DFT results

With ωB97M-V//r²SCAN+rVV10, we obtain for the reaction O-[C4H12NSi]* + Hf(NMe2)4 → O-Hf(NMe2)3* + [C4H12NSi]NMe2 (Hf(NMe2)4 = tetrakis(dimethylamido)hafnium) at a full inhibitor layer of bis(dimethylamino)dimethylsilane (bound by SiMe2(NMe2)2 + H* → SiC4H12N* + C2H7N; 2.1 per nm²), less one molecule per cell, on amorphous SiO$_2$ surface bearing 4.1 OH groups per nm² (1.45 nm² of surface per supercell) (remark: not checked against measurements; one patch of a glass that a learned potential made; the reference layer relaxed to a lower form; the slab has a lower form) a transition-state energy relative to the separated reactants of 0.51 eV, an activation barrier from the adsorbed state of 1.39 eV, a final-state energy with products adsorbed, relative to reactants at infinite separation of -1.14 eV and a net reaction energy with reactants and products at infinite separation of -0.45 eV.